Calculated properties

[DFT-PBEsol] Pt₃Ta (Pm3̄m) (remark: without LO-TO splitting): highest zone-center phonon = 162 cm-1
[DFT-r2SCAN] AlTa₆Si (Pm3̄): density = 13.96 g/cm³, mean distance to the nearest neighbour = 2.636 Å, lattice constant a = 5.139 Å, mean distance from the Si site to its 12 nearest neighbours = 2.870 Å